Computed values

Within HSE06, Pca2₁ ZrO$_2$ with 3.12% C on the cation sites (fully relaxed Zr$_{31}$CO$_{64}$ supercell, one special quasi-random structure) is found to have a mean static dielectric constant at fixed strain of 24.0, a static dielectric constant along the long a axis at fixed strain of 20.7, a static dielectric constant along b at fixed strain of 24.8 and an ε$_{cc}$(0) at fixed strain, c being the polar axis of 26.6.
As on N's site in GaAl7N8 [Cm] (an ordered alloy, on the 2a site with 3 Al + 1 Ga neighbours at a mean 1.91 Å) was studied in HSE06 (remark: a charge may not be stable; an unsure finite-size correction; the host's gap may be too narrow), where its (+/6+) thermodynamic transition level above the valence band edge equals 0.29 eV and its (+/6+) thermodynamic transition level below the conduction band edge equals 4.94 eV.